compound, case, functional, remark, result
amorphous HfO2 surface with an OH density of 6.7 nm⁻², "reaction Ge2H6 → GeH2(GeH3)* + H*, 1.19 nm² periodic slab, gas held at 10 Pa", transition-state theory on optB88-vdW//r²SCAN+rVV10, r2SCAN+rVV10 missed its lab check on sticking probabilities; one patch of a glass that a learned potential made; other bonds change too; with estimated vibrations, log10 of the rate constant from the adsorbed state in s⁻¹ at 250 °C -2.2
amorphous SiO2 with 4.1 OH per nm², "reaction O-[C3H9Si]* + Co(iPr-amd)2 → O-Co(iPr-amd)* + [C3H9Si]iPr-amd (Co(iPr-amd)2 = bis(N,N'-diisopropylacetamidinato)cobalt) at a full inhibitor layer of (dimethylamino)trimethylsilane (bound by SiMe3(NMe2) + H* → SiC3H9* + C2H7N; 2.8 per nm²), less one molecule per cell,, 1.45 nm² cell", optB88-vdW//r²SCAN+rVV10, not checked against measurements; one patch of a glass that a learned potential made; the slab has a lower form, "reaction energy with the products still adsorbed, referenced to the separated reactants 1.49 eV"
bare TiN(100) surface, "dicarbonyl(cyclopentadienyl)(ethyl)ruthenium adsorbed on a full inhibitor layer of aniline (bound by aniline → C6H6N* + ½ H2; 4.5 per nm²), simulation cell cross-section 1.78 nm²", r²SCAN+rVV10, -, "shortest C–H distance between the molecule and an inhibitor (C in the molecule, H in the inhibitor) 2.65 Å; h(Ru) of the precursor above the uppermost heavy atom of the unperturbed layer 3.5 Å; net charge of the adsorbed molecule by Bader charge analysis -0.01 e"
bare W(110) surface, "reaction Mo(PhEt)2 → C16H19Mo* + H* (by C-H scission; Mo(PhEt)2 = bis(ethylbenzene)molybdenum) at a full inhibitor layer of aniline (bound by aniline → C6H6N* + ½ H2; 2.7 per nm²), 1.48 nm² periodic slab, gas held at 10 Pa", transition-state theory on optB88-vdW//r²SCAN+rVV10, not checked against measurements; a structure isn't fully relaxed; with estimated vibrations, log10 of the reactive sticking probability at 250 °C -6.7
bare Ru(0001) surface, "reaction Hf(NMe2)4 → Hf(NMe2)3* + NMe2* (Hf(NMe2)4 = tetrakis(dimethylamido)hafnium) at a full inhibitor layer of 1,2-ethanedithiol (bound by ethanedithiol → C2H5S2* + ½ H2; 3.2 per nm²), less one molecule per cell,, 1.57 nm² periodic slab, gas held at 10 Pa", transition-state theory on optB88-vdW//r²SCAN+rVV10, "not checked against measurements; an unconfirmed saddle; the inhibitors move aside, over an unknown barrier; the product can fall back, so it assumes a further step that takes 1 s; with estimated vibrations", "log10 of the site-normalized net reaction rate in s⁻¹ at 150 °C, with competing channels neglected -11.4; log10 of the site-normalized net reaction rate in s⁻¹ at 250 °C, with competing channels neglected -13.1; log10 of the site-normalized net reaction rate in s⁻¹ at 350 °C, with competing channels neglected -14.1"
bare Cu(111) surface, "reaction HfCp2Me2 → HfC11H13* + CH3* (HfCp2Me2 = bis(cyclopentadienyl)dimethylhafnium) at a full inhibitor layer of aniline (bound by aniline → C6H6N* + ½ H2; 5.4 per nm²), less one molecule per cell,, simulation cell cross-section 1.48 nm²", r²SCAN+rVV10, "not checked against measurements; a surface atom is drawn up, over an unknown barrier; from a constrained structure, not a true saddle", "ΔE‡ relative to the separated reactants 4.22 eV; transition-state energy relative to the adsorbed state 4.78 eV; transition-state destabilization by the inhibitor (positive if raised), inhibited minus uninhibited surface at their respective best sites 4.55 eV"